a free-standing (101) film of 3 cation layers cut from anatase (I41/amd) TiO2, bare | LDA on r²SCAN+rVV10 geometries (remark: not checked against measurements; these methods wrongly put other TiO2 phases below rutile) | energy relative to the bulk rutile (P42/mnm) phase 270.5 meV per cation | energy of the crystal that it was cut from relative to the bulk rutile (P42/mnm) phase -35.8 meV per cation